First-principles data

When the gas-phase reaction PEt3 + H2O → PEt2(OH) + C2H6 is calculated with r²SCAN-D4//PBE0-D3(BJ) (remark: not checked against measurements), the enthalpy of reaction at 298 K is -42.4 kJ/mol.

When an m-HfO2 (111) slab in vacuum (P21/c, 5 cation layers) (after replacement of 2 O with 2 NH per 49 Å² on each of the two surfaces) is calculated with r²SCAN on r²SCAN+rVV10 geometries (remark: not checked against measurements), the surface energy σ (mean of both faces, relative to the crystal and free NH3 and H2O at 0 K) is 2.13 J m⁻², the E_form referenced to monoclinic P21/c bulk and free molecular NH3 and H2O at 0 K is 647.0 meV per cation and the reaction energy ΔE per replacement of O with NH on the pristine film, consuming NH3 and releasing H2O (negative if favourable) is 0.980 eV.

When an O vacancy near the interface of amorphous SiO2 on amorphous InGaZnO4 (model 2) (3.2 Å into the amorphous InGaZnO4 from interface 1) is calculated with TASK (remark: one site in one model; the glass itself may hold the carrier; a nearby site is lower; a lower state of another sort isn't counted; a lower structure may be missing; the same calculation in HSE06 missed its lab check), the Fermi level above the amorphous InGaZnO4 VBM at which charge states +2 and 0 have equal formation energy is 1.52 eV.

We ran rev-vdW-DF2 on adsorbed CH3C(N)CO on Cu(111) and found that its q_Bader(ads) is -0.75 e, its work function change upon adsorption at one adsorbate per 0.9 nm² is -0.21 eV and its largest harmonic frequency of the adsorbed species is 3043 cm-1.